r²SCAN+rVV10 predicts that the removal of one surface atom as AlCl(g) on Al(110) + 17.8 Cl/nm² (adsorbed on the bare surface) (A = 0.90 nm² per surface cell) (remark: not checked against measurements; a rebuilt layer, which a real surface needn't reach; an upper bound) has an energy cost of removal at the easiest site found, with any ligands abstracted from the surface of 2.79 eV.
r²SCAN+rVV10 gives the removal of one surface atom as IrCl(g) on Ir(111), with a quarter layer of O in fcc hollows (2×2), after adsorbing 3.9 Cl per nm² (A = 1.02 nm² per surface cell) (remark: not checked against measurements; an upper bound) an energy cost of removal at the easiest site found, with any ligands abstracted from the surface of 7.87 eV.
RPBE//r²SCAN+rVV10 predicts that the removal of one surface atom as ZrF4(g) on hydroxylated m-ZrO₂(-111) (4.5 bridging OH nm⁻²) after exchange of 4.5 OH nm⁻² for F (A = 1.33 nm² per surface cell) (remark: not checked against measurements; an upper bound) has an energy cost of removal at the easiest site found, with any ligands abstracted from the surface of 4.30 eV.
RPBE//r²SCAN+rVV10 gives the removal of one surface atom as H2O(g) on hydroxylated bixbyite Y2O3(111), with 3.1 bridging OH per nm², after adsorbing 3.1 HF per nm² (1.94 nm² cell) (remark: not checked against measurements; a rebuilt layer, which a real surface needn't reach; an upper bound) an energy cost of removal at the easiest site found, with any ligands abstracted from the surface of 0.71 eV.
r²SCAN+rVV10 predicts that the removal of one surface atom as InBr3(g) on initially bare bixbyite In₂O₃(111) surface at an adsorbed HBr coverage of 3.4 nm⁻² (A = 1.78 nm² per surface cell) (remark: not checked against measurements; an upper bound) has an energy cost of removal at the easiest site found, with any ligands abstracted from the surface of 5.68 eV.
r²SCAN+rVV10 gives the removal of one surface atom as ZnF2(g) on fluorinated (0001) face of wurtzite-phase ZnO carrying 5.6 bridging fluorine atoms per square nanometer, after adsorbing 0.9 molecules of HF per square nanometer (A = 1.08 nm² per surface cell) (remark: not checked against measurements; a rebuilt layer, which a real surface needn't reach; an upper bound; the polar slab has an unscreened field) an energy cost of removal at the easiest site found, with any ligands abstracted from the surface of 4.46 eV.
HSE06//r²SCAN+rVV10 predicts that the removal of one surface atom as InF3(g) on surface of amorphous InGaZnO₄, initially clean, with HF adsorbed at an areal density of 6.0 nm⁻² (A = 1.16 nm² per surface cell) (remark: not checked against measurements; a rebuilt layer, which a real surface needn't reach; an upper bound; one patch of a glass that a learned potential made) has an energy cost of removal at the easiest site found, with any ligands abstracted from the surface of 3.83 eV.
HSE06//r²SCAN+rVV10 predicts that the removal of one surface atom as SiO(g) on O-modified Cl:Si₀.₅Ge₀.₅(100)-(2×1) (0.8 O adsorbed per nm², initially one Cl per dimer atom) (A = 1.23 nm² per surface cell) (remark: not checked against measurements; a rebuilt layer, which a real surface needn't reach; an upper bound; one random arrangement of the alloy) has an energy cost of removal at the easiest site found, with any ligands abstracted from the surface of 4.77 eV.
RPBE//r²SCAN+rVV10 predicts that the removal of one surface atom as H2O(g) on reorganized amorphous SiO₂ surface with OH termination after HF adsorption to a coverage of 4.1 nm⁻² (A = 1.45 nm² per surface cell) (remark: not checked against measurements; a rebuilt layer, which a real surface needn't reach; an upper bound; one patch of a glass that a learned potential made) has an energy cost of removal at the easiest site found, with any ligands abstracted from the surface of 0.52 eV.
HSE06//r²SCAN+rVV10 predicts that the removal of one surface atom as H2O(g) on reorganized form of the bare monoclinic HfO₂ (001) facet after HF adsorption to a coverage of 2.8 nm⁻² (A = 1.05 nm² per surface cell) (remark: not checked against measurements; a rebuilt layer, which a real surface needn't reach; an upper bound) has an energy cost of removal at the easiest site found, with any ligands abstracted from the surface of 1.93 eV.
HSE06//r²SCAN+rVV10 predicts that the removal of one surface atom as SiF(g) on Si(110), H-capped at every top Si atom, with F in place of 7.2 H per nm² (A = 1.25 nm² per surface cell) (remark: not checked against measurements; an upper bound) has an energy cost of removal at the easiest site found, with any ligands abstracted from the surface of 5.14 eV.
r²SCAN+rVV10 predicts that the removal of one surface atom as GaCl3(g) on OH/H₂O-terminated GaN(0001) (3:1, one ligand on every top Ga) after OH-to-Cl exchange at 2.9 sites/nm² (A = 1.05 nm² per surface cell) (remark: not checked against measurements; an upper bound; the polar slab has an unscreened field; the starting surface has a lower form) has an energy cost of removal at the easiest site found, with any ligands abstracted from the surface of 7.24 eV.
r²SCAN+rVV10 gives the removal of one surface atom as SiHCl2(g) on 4H-SiC(0001), with one H on each top Si atom, after adsorbing 4.1 HCl per nm² (A = 0.98 nm² per surface cell) (remark: not checked against measurements; a rebuilt layer, which a real surface needn't reach; an upper bound; on the hexagonally stacked one of this polytype's two terraces) an energy cost of removal at the easiest site found, with any ligands abstracted from the surface of 3.82 eV.
r²SCAN+rVV10 predicts that the removal of one surface atom as TiO2(g) on initially clean TiN(100) after adsorption of 2.8 O atoms per nm² (A = 0.71 nm² per surface cell) (remark: not checked against measurements; a rebuilt layer, which a real surface needn't reach; an upper bound) has an energy cost of removal at the easiest site found, with any ligands abstracted from the surface of 6.68 eV.
rev-vdW-DF2//r²SCAN+rVV10 predicts that the removal of one surface atom as Cu(g) on initially bare Cu(111), after adsorbing 18.2 O per nm² (0.66 nm² cell) (remark: not checked against measurements; a rebuilt layer, which a real surface needn't reach; an upper bound; r2SCAN+rVV10's magnetism here may be an artefact) has an energy cost of removal at the easiest site found, with any ligands abstracted from the surface of 3.79 eV.
RPBE//r²SCAN+rVV10 gives the removal of one surface atom as NH3(g) on AlN(10-10), with one F on each top Al and one H on each top N, after adsorbing 2.2 HF per nm² (A = 0.93 nm² per surface cell) (remark: not checked against measurements; a rebuilt layer, which a real surface needn't reach; an upper bound) an energy cost of removal at the easiest site found, with any ligands abstracted from the surface of 0.53 eV.